Computed values

[r2SCAN0] ordered In0.5Ga0.5As(11-20) [P3m1], 4.1-Å-thick slab: electron affinity = 3.07 eV
[PBE+D3(BJ)] ScSbSeTe2 [R3m], sheet, 1 layer (remark: doubtful): electron affinity = 3.40 eV
[RPBE] PbCl2(110) [Fm-3m], 4.9-Å-thick slab: electron affinity = 2.98 eV
[DFT-LDA] Sb6STe8 [C2/m], 2D form, 1-layer-thick film: electron affinity = 4.33 eV